First-principles data

Mg6Ga3Si2Ge [C2] was studied in WC (remark: doubtful: it includes the strain energy of another functional's geometry), where its enthalpy of mixing ΔH$_{mix}$ from the Amm2 end members Mg$_2$GaSi and Mg$_2$GaGe equals 0.251 meV atom⁻¹.